DFT results

r²SCAN gives orthorhombic Zr₂TiNi₂ (space group Immm, no. 71) an E_form of -0.31 eV per atom.
r²SCAN predicts that triclinic LaAg₂ZnF₈ (space group P1̄, no. 2) has an E_form of -2.57 eV per atom.
r²SCAN predicts that Chevrel phase LiMo6Se8 (space group R-3) has an E_form of -0.69 eV per atom.
r²SCAN+rVV10 predicts that rhombohedral NaLi₂AsI₆ (space group R3, no. 146) has an E_form of -0.88 eV per atom.
r²SCAN gives orthorhombic LaSc₄Si₄ (space group P2₁2₁2₁, no. 19) an E_form of -0.81 eV per atom.
r²SCAN+U predicts that monoclinic Rb₂KUBr₈ (space group P2/m, no. 10) has an E_form of -1.64 eV per atom.
r²SCAN predicts that Cu7GaSi2 (space group I4/mmm) has an E_form of -0.01 eV per atom.
r²SCAN predicts that rhombohedral BaSc₂O(BO₃)₂ (space group R32, no. 155) has an E_form of -3.17 eV per atom.
r²SCAN predicts that monoclinic Ho₈Rh₅C₁₂ (space group C2/m, no. 12) has an E_form of -0.54 eV per atom.
r²SCAN gives hexagonal TmPtAs (space group P6₃/mmc, no. 194) an E_form of -1.35 eV per atom.
r²SCAN+rVV10 predicts that rhombohedral Cs₄SnBr₆ (space group R3̄c, no. 167) has an E_form of -1.74 eV per atom.
r²SCAN gives hexagonal ordered Sc₂Sn₀.₅Ge₀.₅N (space group P6̄m2, no. 187) an E_form of -1.42 eV per atom.
r²SCAN gives tetragonal Ag₄Au₅Al (space group P4/mmm, no. 123) an E_form of -0.14 eV per atom.
r²SCAN gives monoclinic CrFe₃Rh₆ (space group P2₁/m, no. 11) an E_form of -0.11 eV per atom.
r²SCAN+rVV10 predicts that triclinic C₁₆H₂₀FNO₂ (space group P1, no. 1) has an E_form of -0.22 eV per atom.
r²SCAN gives orthorhombic CaCr₆Ge₆ (space group Amm2, no. 38) an E_form of -0.14 eV per atom.
r²SCAN gives orthorhombic Mg₆Ga₅Bi (space group Cmmm, no. 65) an E_form of -0.10 eV per atom.
r²SCAN gives monoclinic Sr₃SeO₆ (space group Cc, no. 9) an E_form of -2.32 eV per atom.
r²SCAN gives Ag3Zn3Ga2 (space group C2/m) an E_form of 0.05 eV per atom.
r²SCAN predicts that orthorhombic Sc₃Ag₄Ge₄ (space group Immm, no. 71) has an E_form of -0.40 eV per atom.
r²SCAN predicts that orthorhombic Zr₂Ni₃Rh₃ (space group Pmmm, no. 47) has an E_form of -0.60 eV per atom.
r²SCAN gives cubic NaLiMgSn (space group F4̄3m, no. 216) an E_form of -0.33 eV per atom.
r²SCAN gives tetragonal YAu₂GaAl (space group P4/nmm, no. 129) an E_form of -0.72 eV per atom.
r²SCAN predicts that Sr2Rh5Si4 (space group Fmmm) has an E_form of -0.92 eV per atom.
r²SCAN gives rhombohedral LiNpSeS (space group R3m, no. 160) an E_form of -1.82 eV per atom.
r²SCAN gives orthorhombic Sr₆MgZn₅ (space group Cmmm, no. 65) an E_form of -0.13 eV per atom.
r²SCAN+rVV10 predicts that KCeAuS3 (space group Cmcm) has an E_form of -1.46 eV per atom.
r²SCAN predicts that orthorhombic HfNb₅ (space group Cmmm, no. 65) has an E_form of 0.04 eV per atom.
r²SCAN+U predicts that monoclinic Mn₃Cr(PO₄)₄ (space group Pm, no. 6) has an E_form of -2.35 eV per atom.
r²SCAN+U gives orthorhombic Ni(NO₃)₂ (space group Pmn2₁, no. 31) an E_form of -0.57 eV per atom. In the lab, Ni(NO3)2 (phase not stated) shows a formation enthalpy of -101.5 kcal/mol, or -0.4891 eV/atom (298 K).
r²SCAN+rVV10 gives orthorhombic PbSe₃ (space group Pnma, no. 62) an E_form of -0.23 eV per atom.
r²SCAN predicts that trigonal Rb₃As₅O₉ (space group P31m, no. 157) has an E_form of -1.52 eV per atom.